Calculations on the CrCo5(010) surface (Amm2) (6.1 Å film) with PBEsol (remark: doubtful) yield a surface energy γ of 3.27 J/m^2.

With HSE06, we obtain for the InAlAsSb(11-20) surface (R3m) (6.5 Å film) an E_vac − E_CBM of 4.52 eV.

Calculations on CsBaIrH6 (F-43m) with PBEsol yield a V/N of 15.7 Å^3/atom.

Calculations on TiNi6Ga (P4/mmm) with PBEsol yield a V/N of 11.1 Å^3/atom.